Computed values

crystal	space group	functional	remark	electron effective mass [m_e]
orthorhombic K$_{3}$NaCl$_{4}$	Cmmm	WC	-	0.44
CsSiO6I	No. 149	PBEsol+D3	-	0.64
monoclinic Rb$_{2}$BaSn$_{2}$Te$_{4}$	C2/m	GGA-PBEsol	-	0.22
rhombohedral ScInN$_{2}$	R$\bar{3}$m	r²SCAN	-	0.73
monoclinic Sr$_{4}$As$_{2}$ClBr	P2/m	GGA-PBEsol	doubtful	0.40
ScAl2CNO	R-3m	r²SCAN+rVV10	-	0.84
Mg2Cd2S3Se	Cm	GGA-PBEsol	-	0.18
triclinic N$_{4}$I$_{3}$BrCl$_{4}$	P$\bar{1}$	rVV10	-	1.51
monoclinic Sr$_{2}$Nb$_{2}$O$_{7}$	C2/m	GGA-PBEsol	doubtful	1.96
orthorhombic Ba$_{2}$MgS$_{3}$	Immm	r²SCAN	-	0.45
monoclinic In$_{2}$Ga$_{2}$S$_{3}$Se	Cm	LDA	-	0.14
trigonal Ga$_{2}$Al$_{4}$P$_{5}$As	P3m1	r²SCAN+D3(BJ)	-	0.34
tetragonal MgSn$_{4}$SeTe$_{4}$	I4mm	HISS	doubtful: the gap is so narrow that the bands may be inverted	0.39
tetragonal CsCuC$_{2}$	P4/mmm	HSE	-	0.49
Cu2Sc2SeSTe2	No. 5	HSE	-	0.48
tetragonal MgLi$_{2}$SiSe$_{4}$	I$\bar{4}$2m	GGA-PBEsol	-	0.23
monoclinic CaCd$_{2}$Ga$_{2}$N$_{4}$	Cm	r²SCAN	-	0.13
tetragonal SrBa$_{3}$S$_{4}$	P4/mmm	r²SCAN	doubtful	0.45
tetragonal AgBO$_{2}$	I$\bar{4}$2d	r²SCAN	-	0.48
tetragonal SrLi$_{2}$O$_{2}$	I4$_{1}$/amd	LDA+U	-	0.45
tetragonal BeHg$_{4}$Te$_{5}$	I$\bar{4}$	r²SCAN	doubtful: the gap is so narrow that the bands may be inverted	0.02
rhombohedral Ba$_{2}$SrRe$_{2}$O$_{8}$	R$\bar{3}$m	HSE	not the ground state	0.45
orthorhombic Cs$_{2}$PdS$_{2}$	Immm	r²SCAN	doubtful	1.43
trigonal Na$_{3}$ClF$_{2}$	P$\bar{3}$m1	SOGGA11	-	0.64
orthorhombic In$_{3}$AlP$_{2}$Sb$_{2}$	Pmm2	r²SCAN+SOC	-	0.06
triclinic ScZn$_{2}$SbSO$_{5}$	P1	AM05	-	0.30
rhombohedral Ba$_{2}$TeI$_{2}$	R$\bar{3}$m	rVV10	-	0.63
YAuSSe	Cmm2	r²SCAN	-	0.24
monoclinic Pb$_{6}$SSe$_{5}$	C2/m	SCAN+rVV10	doubtful	0.14
tetragonal Cu$_{2}$CaGeS$_{4}$	I$\bar{4}$2m	GGA-PBEsol	-	0.22
Cu2ZnTiS4	No. 121	LDA	-	1.04
triclinic BaCa$_{8}$As$_{2}$P$_{4}$	P1	TASK	doubtful	0.89